First-principles data

Fe5Sn(10-10) surface (P-3m1), 10.6 Å slab by PET-OMat-S (machine-learned potential) => γ_surf 1.98 J m⁻²
ordered Cs0.75Na0.25Te(100) surface (Immm), 8.6 Å slab by PET-MAD-S 1.6 (machine-learned potential) => γ_surf 0.25 J m⁻²
NbZnGa (P4/nmm), (100) surface, 5.5 Å film by PET-OMAD-S (machine-learned potential) => γ_surf 1.94 J m⁻²
YScCu2 (P4/mmm), (110) surface, 4.7 Å film by r²SCAN+SOC (remark: doubtful: it includes the strain energy of another functional's geometry) => γ_surf 1.20 J m⁻²
IrSb (P63/mmc), (11-20) surface, 12.0 Å film by optB86b-vdW (remark: doubtful: it includes the strain energy of another functional's geometry) => γ_surf 1.29 J m⁻²
PdTe5(100) surface (P2/m), 5.1 Å slab by r²SCAN+SOC (remark: doubtful: it includes the strain energy of another functional's geometry) => γ_surf 0.31 J m⁻²
Zr4FeGa (P4/mcc), (110) surface, 13.7 Å film by HSE06 (remark: doubtful: it includes the strain energy of another functional's geometry) => γ_surf 1.50 J m⁻²
KAuCdS2 (P2/c), (010) surface, 21.4 Å film by HISS (remark: doubtful: it includes the strain energy of another functional's geometry) => γ_surf 0.48 J m⁻²